Computed values

Formula	System	Functional	Magnetic moment per atom [μB per atom]
manganese aluminum boride MAB phase	+1% biaxial strain in the (001) plane	DFT (PBEsol)	0.15